DFT results

| formula | case | theory | electron affinity [eV] |
|---|---|---|---|
| zinc-blende AlP(110) slab | 13.6-Å-thick slab | PBE0@PBE | 4.18 |